{"formula": "Ag3Pt", "sg": "Pm-3m, #221", "case": "+2% (111) biaxial strain", "xc": "LDA", "near-Fermi-level density of states (DOS, window half-width ≈ 0.2 eV) [states/eV per atom]": 0.303, "strain energy E_s [meV per atom]": 8.861, "mean in-plane stress σ_∥ (positive = tensile) [GPa]": 4.589}
{"formula": "GaZr6Sb", "sg": "Pm-3, #200", "xc": "HISS", "near-Fermi-level density of states (DOS, window half-width ≈ 0.2 eV) [states/eV per atom]": 0.978}
{"formula": "SnZnCu2SeSTe2", "sg": "Cm, #8", "xc": "LDA", "near-Fermi-level density of states (DOS, window half-width ≈ 0.2 eV) [states/eV per atom]": 0.123}
{"formula": "PbCuRh2", "sg": "Fm-3m, #225", "xc": "LDA", "near-Fermi-level density of states (DOS, window half-width ≈ 0.2 eV) [states/eV per atom]": 0.407, "average Fermi velocity [10⁵ m/s]": 5.048}
{"formula": "TaMo2TiSi4", "sg": "Pmm2, #25", "xc": "HISS", "near-Fermi-level density of states (DOS, window half-width ≈ 0.2 eV) [states/eV per atom]": 0.283, "VRH shear modulus G [GPa]": 96.03, "aggregate Young's modulus Y (VRH) [GPa]": 249.3, "ν (Hill average)": 0.298, "longitudinal sound velocity v_l (polycrystalline) [km s⁻¹]": 6.620, "v_t (polycrystal) [km s⁻¹]": 3.550}
{"formula": "antiperovskite InLa3O", "sg": "Pm-3m, #221", "xc": "mBEEF", "near-Fermi-level density of states (DOS, window half-width ≈ 0.2 eV) [states/eV per atom]": 0.631}
{"formula": "TiTaCu", "sg": "P4/nmm", "case": "on the lattice of TiWCu", "xc": "r2SCAN", "near-Fermi-level density of states (DOS, window half-width ≈ 0.2 eV) [states/eV per atom]": 0.856, "Drude plasma energy ħω_p averaged over directions [eV]": 5.518, "free-carrier plasma energy in the ab plane [eV]": 6.277, "free-carrier plasma energy in the c direction [eV]": 3.543, "direction-averaged ρλ [10⁻¹⁶ Ω m²]": 7.483, "basal-plane ρλ [10⁻¹⁶ Ω m²]": 5.767}
{"formula": "AlNi6Mo", "sg": "P4/mmm, #123", "xc": "LDA", "near-Fermi-level density of states (DOS, window half-width ≈ 0.2 eV) [states/eV per atom]": 0.804}
{"formula": "Al4CuAg2Ir", "sg": "P3m1, #156", "case": "ε_[11-20] = -1.6%, uniaxial", "xc": "OFR2", "near-Fermi-level density of states (DOS, window half-width ≈ 0.2 eV) [states/eV per atom]": 0.231}
{"formula": "Sn2Ti6O", "sg": "P-3m1, #164", "xc": "v2-sregTM", "near-Fermi-level density of states (DOS, window half-width ≈ 0.2 eV) [states/eV per atom]": 0.929}
{"formula": "TiAs", "sg": "P63/mmc, #194", "case": "P = 5 GPa", "xc": "PBEsol", "near-Fermi-level density of states (DOS, window half-width ≈ 0.2 eV) [states/eV per atom]": 0.391}
{"formula": "Al3RuY3Si2", "sg": "P-62m, #189", "xc": "r2SCAN", "near-Fermi-level density of states (DOS, window half-width ≈ 0.2 eV) [states/eV per atom]": 0.306}
{"formula": "SnAgSc", "sg": "F-43m, #216", "xc": "PBEsol+SOC", "near-Fermi-level density of states (DOS, window half-width ≈ 0.2 eV) [states/eV per atom]": 0.150}
{"formula": "In2Te", "sg": "R-3m, #166", "xc": "PBEsol", "near-Fermi-level density of states (DOS, window half-width ≈ 0.2 eV) [states/eV per atom]": 0.366}
{"formula": "PtErSb", "sg": "F-43m, #216", "xc": "PBEsol", "near-Fermi-level density of states (DOS, window half-width ≈ 0.2 eV) [states/eV per atom]": 2.687, "average Fermi velocity [10⁵ m/s]": 0.696, "electron spin polarization in an energy window around E_F [%]": -91.00, "largest atomic spin magnetic moment [μ_B]": 2.638}
{"formula": "AlInCu2Pt2Ti2", "sg": "P-4m2, #115", "xc": "rMS-RPBEl", "near-Fermi-level density of states (DOS, window half-width ≈ 0.2 eV) [states/eV per atom]": 0.424}